cubic CdS(1 1 0) surface (F-43m, no. 216), film 8.2 angstroms in thickness by PW91 → calculated bandgap 1.8 eV [experiment: bulk CdS (sphalerite, F-43m): band gap = 2.42 eV (298 K)]
AgCuCl2 (P3m1) by HSE06 → calculated bandgap 2.0 eV